| Crystal | Space group | System | Functional | Remark | Net magnetic moment [μB/atom] |
|---|---|---|---|---|---|
| Fe4Pd2Pt3 | C2/m | (001) face, 23.0 Å thick film | vdW-DF-C09 | - | 1.56 |
| Cr2Pt8V | Immm | (001) face, 17.3 Å thick film | DFT (r2SCAN) | - | 0.59 |
| Fe2Ga3Ir4Pd2Ti4Zn | Fmm2 | - | DFT (r2SCAN) | - | 0.08 |
| CrNi4 | I4/m | (001) face, 6.9 Å thick film | DFT (LDA) | - | 0.31 |
| RbMnCl3 | P4/mbm | - | r2SCAN+rVV10 | not the ground state | 1.00 |
| Ag2Cr2S6Sb | C2/m | - | DFT (r2SCAN) | - | 0.45 |
| Mg2ZnNiO4 | Cmmm | - | DFT (r2SCAN) | not the ground state | 0.25 |
| Co3Ni | R-3m | (11-20) face, 6.1 Å thick film | DFT (r2SCAN) | - | 1.60 |
| L12 MnPd3 | Pm-3m | (111) surface, 8.9 Å film | hybrid DFT (HSE06) | - | 1.30 |
| MnSe8Sn2V | P-1 | - | LDA+SOC | not the ground state | 0.30 |
| AuFeZn | P4/nmm | (101) face, 11.3 Å thick film | DFT (r2SCAN) | - | 0.93 |
| NiNbGe2 | P4/nmm | - | DFT-PBEsol | - | 0.08 |
| Br2Mn | P6_3mc | - | DFT (LDA) | - | 1.67 |
| Ni5Pd | P-62m | (10-10) face, 15.1 Å thick film | HSE12s | - | 0.83 |
| ClNdTe | - | film with its surfaces parallel to the (001) planes, about 8 Å thick, with sulfur in place of the outermost tellurium | MS0 | - | 1.00 |
| Ga2Mn2Sn | - | film with its surfaces parallel to the (0001) planes, thickness ≈ 15 Å, indices referred to the ordered cell, Cd substituted for the outermost Ga | vdW-DF2 | - | 0.93 |
| AlCoIrMn | F-43m | - | DFT (r2SCAN) | - | 1.04 |
| MoO9TiW | P4mm | - | DFT (r2SCAN) | doubtful: two programs disagree under PBEsol | 0.17 |
| F6FeY | C2/m | - | DFT-PBEsol | - | 0.62 |
| CrRbSe2 | R-3m | - | r2SCAN+rVV10 | - | 0.75 |
| Co4Fe | R-3m | (0001) face, 12.0 Å thick film | optB88-vdW | - | 1.90 |
| Ni2Pt | - | film with its surfaces parallel to the (010) planes, ~11 Å thick | DFT (r2SCAN) | - | 0.71 |
| Co2Se3Ti | P2_1/m | freestanding sheet, number of layers: 1 | hybrid DFT (HSE06) | - | 0.67 |
| B4DyMo | Pbam | - | DFT (r2SCAN) | - | 0.83 |
| CoCuK8P4 | P2/m | - | DFT-PBEsol | - | 0.10 |
| Cu3Ni5Ru | Imm2 | - | DFT (r2SCAN) | - | 0.57 |
| SmScSi | I4/mmm | (001) surface, 7.8 Å film | hybrid DFT (HSE06) | - | 2.01 |
| Nb3MoCoNiCu2 | Pmm2 | - | DFT (r2SCAN) | - | 0.08 |
| AuNiPd2 | R-3m | (10-10) face, 6.4 Å thick film | DFT-PBEsol | - | 0.34 |
| Co3CuPt4 | P4/mmm | (110) face, 7.6 Å thick film | DFT-PBEsol | - | 0.92 |
| Ag2Br6Cr | R-3 | - | hybrid DFT (HSE06) | - | 0.22 |
| VNi8 | I4/mmm | (100) surface, 11.1 Å film | DFT-PBEsol | - | 0.27 |